Calculated properties

crystal, symmetry, system, theory, remark, result
η-Hf3N2, -, -, r2SCAN meta-GGA, doubtful: two programs disagree under PBEsol, formation energy from the elements -1.61 eV per atom
Zr3B4, "Immm, #71", -, r2SCAN-L, -, atomic volume 12.1 Å3/atom
Ni2YGe2, "Fmmm, #69", -, DFT-LDA, -, calculated band gap E_g 0.00 eV
PbZn5S4Te2, Cm, -, DD-r2SCANH+SOC, -, calculated E_g (direct) 2.314 eV
PdSe2Br6, "P-1, #2", at 2 GPa, M06-2X, -, calculated band gap E_g 4.49 eV
ZrCu2Cl6, "R3, #146", -, rVV10, -, hole effective mass (harmonic mean over directions) 2.255 mₑ; isotropic shear modulus μ (Hill approximation) 8.19 GPa; Hill-averaged Young's modulus 21.55 GPa; C11 37.11 GPa; C12 16.58 GPa
YSc3O, "Pm-3m, #221", at 0.5 GPa, HSE12s, -, lowest zone-centre optic mode frequency (negative when imaginary) 110.3 cm^-1
Al3Ga2Sb5, "I-4m2, #119", -, DFT (PBEsol), without LO-TO splitting, top zone-centre optical mode 335 cm^-1